DFT results

| Formula | Symmetry | System | Theory | Density of states within about 0.2 eV of the Fermi level [states/eV per atom] |
|---|---|---|---|---|
| Sn4SbAs2 | I-42m | (101) surface, 5.2 Å film | LDA | 0.590 |